DFT results

Calculations on an antimony atom occupying a rhodium lattice site in ZnRhF$_6$ (zinc rhodium fluoride) (R$\bar{3}$) (1 in 4) with PBEsol yield an electronic density of states near the Fermi level (within about 0.4 eV) of 0.508 states/eV per atom, a spin polarization near the Fermi level of -40.70 %, a total spin magnetic moment of the cell of 2 μ_B and a largest single-site spin moment (m$_{max}$) of 0.399 μ_B. With MS-B86bl, we obtain for Hf substituting for Ta (8-fold site) in Ta2NbW4 (Cm) (1 in 8) an electronic density of states near the Fermi level (within about 0.4 eV) of 0.700 states/eV per atom. With r²SCAN, we obtain for LuSi (lutetium silicide) (P2$_1$/m) an electronic density of states near the Fermi level (within about 0.4 eV) of 0.425 states/eV per atom, a Hill shear modulus of 74.87 GPa, a Young's modulus (Voigt–Reuss–Hill average) of 180.3 GPa, a VRH Poisson's ratio of 0.204, a polycrystalline longitudinal sound velocity of 4.868 km/s and an aggregate shear-wave velocity V$_S$ of 2.968 km/s. Calculations on intermetallic Ca$_2$PtPdSn$_4$ (Amm2) with r²SCAN+SOC yield an electronic density of states near the Fermi level (within about 0.4 eV) of 0.313 states/eV per atom.